First-principles data

Task: estimate the PBEsol result for CaIr$_2$Ge$_2$ (space group I4/mmm).
Answer: DOS within ~0.4 eV of E$_F$ 0.306 states/eV per atom

Q: What does HSE12 give for the point defect Ru$_\text{Rh}$ in YRh$_4$Ge$_2$ (space group P4$_2$/mnm) (1/16 substitution)?
A: The DOS within ~0.4 eV of E$_F$ is 0.362 states/eV per atom.

Task: estimate the r2SCAN+SOC result for a neutral La-on-Ga antisite in LaScGa2 (space group P4/mmm) (32-atom cell).
Answer: DOS within ~0.4 eV of E$_F$ 0.668 states/eV per atom

Q: What does r2SCAN+D3(BJ) give for Ca2Cu3ZnGa4 (space group P-4m2)?
A: The DOS within ~0.4 eV of E$_F$ is 0.378 states/eV per atom.

Q: What does PBEsol give for Cu$_2$InSe$_2$S (space group Cc)?
A: The DOS within ~0.4 eV of E$_F$ is 0.458 states/eV per atom.

Q: What does r2SCAN give for YIrSn (space group Pnma)?
A: The DOS within ~0.4 eV of E$_F$ is 0.511 states/eV per atom.

Q: What does WC give for the neutral point defect Sc$_\text{Ga}$ (site 2 of 3) in Sc$_6$InGa$_5$ (space group Immm) (supercell size: 24 atoms)?
A: The DOS within ~0.4 eV of E$_F$ is 0.781 states/eV per atom.

Task: estimate the LDA result for the point defect Fe$_\text{Al}$ (site 3 of 5) in InAl$_5$N$_4$P$_2$ (space group Cm) (1/15 substitution).
Answer: DOS within ~0.4 eV of E$_F$ 0.147 states/eV per atom, spin polarization ratio near the Fermi energy -56.62 %, total magnetization of the cell 3.99 Bohr magnetons and maximum local spin moment 3.195 Bohr magnetons

Q: What does HSE06 give for the neutral point defect Kr$_\text{i}$ in Sc$_6$In$_2$N (space group Fm$\bar{3}$m) (supercell size: 36 atoms)?
A: The DOS within ~0.4 eV of E$_F$ is 0.628 states/eV per atom.

Task: estimate the r2SCAN result for Si substituting for Ga (next to 4 Bi and 4 Ga) in Ga3Bi (space group P4mm) (1 in 24) (remark: doubtful: it relaxed to a cell whose proportions differ from the given one's by over 8%).
Answer: DOS within ~0.4 eV of E$_F$ 0.428 states/eV per atom

Task: estimate the r2SCAN result for Zr$_3$Al$_2$ (space group P4$_2$/mnm).
Answer: DOS within ~0.4 eV of E$_F$ 0.944 states/eV per atom

Task: estimate the r2SCAN result for the point defect S$_\text{N}$ (next to 2 Hf, 2 Ta and 2 Zr) in HfZr$_3$Ta$_2$N$_6$ (space group Cm) (1/18 substitution).
Answer: DOS within ~0.4 eV of E$_F$ 0.340 states/eV per atom